DFT results

Co-Al-Cu compound CoAlCu (I4mm) | OFR2 | cell volume per atom 11.5 Å^3/atom
Ir-Zn compound Ir3Zn (P-6m2) | hybrid DFT (HSE06) | cell volume per atom 13.9 Å^3/atom